Simulation summary

| Crystal | Symmetry | System | Functional | Electron affinity [eV] |
|---|---|---|---|---|
| monoclinic yttrium niobate (YNbO4) | P2/c | (001) surface plane, t_film = 10.5 Å | HSE06@PBE | 2.87 |
| hydrophilite (calcium chloride) | - | (010) surface plane, t_film = 9.6 Å | DFT (PBE) | 2.52 |